Simulation summary

rev-vdW-DF2 predicts that Mo(CO)* → Mo* + CO* on the Mo(110) surface (remark: this method puts whole depositions too far uphill) has a surface reaction energy ΔE, each adsorbate in its own cell of 0.20 eV.